DFT results

With r²SCAN, we obtain for tetragonal Au₂RhY (space group P4/mmm) a formation energy per atom of -0.71 eV/atom.